DFT results

Ba1 Np1 O6 Tc1 (space group P312)
functional: r²SCAN shifted to the HSE06 gap
theoretical blueshift of the absorption onset from the bandgap: 0.03 eV
energy at which direct absorption first reaches 10 per micrometre: 2.56 eV
direct optical absorption coefficient α at λ = 589 nm: 0.00 per μm
ideal solar cell efficiency η (thickness L = 0.5 μm, direct absorption): 13.7 %

K2PI5 (space group I4mm)
functional: r²SCAN+rVV10 shifted to the HSE06 gap
theoretical blueshift of the absorption onset from the bandgap: 0.17 eV
energy at which direct absorption first reaches 10 per micrometre: 2.61 eV
direct optical absorption coefficient α at λ = 589 nm: 0.00 per μm
ideal solar cell efficiency η (thickness L = 0.5 μm, direct absorption): 10.5 %

Am1 O3 Zr1 (space group Pnma)
functional: r²SCAN shifted to the HSE06 gap
theoretical blueshift of the absorption onset from the bandgap: 0.12 eV
energy at which direct absorption first reaches 10 per micrometre: 1.83 eV
direct optical absorption coefficient α at λ = 589 nm: 19 per μm
ideal solar cell efficiency η (thickness L = 0.5 μm, direct absorption): 28.3 %

Cl7 Mn2 Tl2 (space group C2/m)
functional: r²SCAN+U+rVV10 shifted to the HSE06 gap
theoretical blueshift of the absorption onset from the bandgap: 0.01 eV
energy at which direct absorption first reaches 10 per micrometre: 0.88 eV
direct optical absorption coefficient α at λ = 589 nm: 16 per μm
ideal solar cell efficiency η (thickness L = 0.5 μm, direct absorption): 21.7 %